compound	space group	method	conduction-band effective mass [mₑ]
Y2Ce4O11	P-4m2	r2SCAN	14.00
SrLaMnSnO6	P1	r2SCAN+U	1.40